crystal & space group & system & theory & mean outward NN displacement Δr around the defect [angstrom] & maximum atomic displacement in the host lattice [angstrom] \\
\hline
tetragonal MnAu₇ & I4/mmm, no. 139 & neutral Mn vacancy defect, 32-atom supercell & PBEsol & -0.011 & 0.015 \\
Ti3Ta2Nb2Ru7 & Pm & neutral Ru vacancy (site 3 of 7), 28-atom cell & r²SCAN & -0.026 & 0.123 \\